Computed values

Crystal & Symmetry & Case & Method & Remark & Smallest-magnitude principal value of the ¹⁷O hyperfine tensor [MHz] & ¹⁷O principal hyperfine coupling constant (middle by magnitude) [MHz] & Largest-magnitude principal value of the ¹⁷O hyperfine tensor [MHz] & Core contribution to the ¹⁷O Fermi contact term [MHz] \\
\hline
periclase (magnesia) & - & Ga-Ga pair (Ga$_{Mg}$–Ga$_{Mg}$), charge -1, spin 1/2, about C2h symmetry, nucleus: O with 5 Mg at 2.01 to 2.15 Å and 1 Ga at 2.23 Å, 2.23 Å from the atom with the most spin, mean of 4 alike & HSE06 & this charge is never the stable one & -45.7 & -46.0 & -68.4 & 5.21 \\
monoclinic hafnium dioxide & - & Lu-Ti pair (Lu$_{Hf}$–Ti$_{Hf}$), charge 0, spin 1/2, about C1 symmetry, nucleus: O with 3 Hf at 2.04 to 2.15 Å, 2.74 Å from the atom with the most spin & HSE06 & - & -0.01 & 0.17 & -18.8 & 5.18 \\
monoclinic ZrO2 & P21/c & C on O's site next to Ge on Zr's site, charge +1, spin 1/2, on the O site with 4 Zr at a mean 2.21 Å, about C1 symmetry, nucleus: O with 1 C at 1.41 Å and 3 Zr at 2.15 to 2.43 Å, 1.41 Å from the atom with the most spin & HSE06 & this charge is never the stable one & 5.84 & 8.09 & -58.6 & 17.1 \\
low quartz (silicon dioxide) & - & Ge-K pair (Ge$_{Si}$–K$_{i}$), charge 0, spin 1/2, about C1 symmetry, nucleus: O with 1 Si at 1.60 Å, 1 Ge at 1.83 Å and 1 K at 2.88 Å, 1.83 Å from the atom with the most spin & HSE06 & this charge is never the stable one & -15.3 & -15.5 & -27.4 & 2.53 \\
α-aluminium oxide & R$\bar{3}$c & F-F pair (F$_{O}$–F$_{O}$), charge +1, spin 1/2, about C2 symmetry, nucleus: O with 4 Al at 1.86 to 2.03 Å, 1.86 Å from the atom with the most spin, mean of 2 alike & HSE06 & this charge is never the stable one & -59.9 & -60.1 & -72.6 & 2.07 \\
rutile germanium oxide & P4$_2$/mnm & substitutional Cr impurity at the Ge site (Cr$_{Ge}$), charge +1, spin 1/2, about D2h symmetry, nucleus: O with 3 Ge at 1.88 to 1.90 Å, 3.44 Å from the atom with the most spin, mean of 4 alike & HSE06 & - & -1.39 & -2.10 & -3.89 & -0.02 \\